PET-OMat-S (machine-learned potential) gives the neutral point defect Lu_Ba (site 2 of 2) in Ba2LuInSe5 [P2_1] (supercell size: 36 atoms, reference: pure elements) a formation energy of 1.32 eV.

DFT (PBEsol) gives the point defect Ir_Zn in cubic spinel zinc gallate (1 of 4 replaced) a net spin moment of the cell of 2.97 μB and a largest spin moment on one atom of 1.643 μB.